First-principles data

## amorphous InGaZnO4 (cooled at 270 K/ps), O atom (bonded to 2 In and 2 Ga; 3.61 Å from the defect) at an O vacancy holding one H (charge +1; as H on metal; the missing O was bonded to 1 In and 2 Zn; nearest metals Zn at 1.8 Å, In at 2.2 Å, Zn at 2.3 Å, In at 2.8 Å and Ga at 3.1 Å)
LAK on r2SCAN geometries results
remark: such values missed their lab check; a learned potential made the glass; includes a lasting rearrangement of the glass
¹⁷O C_Q: 1.65 MHz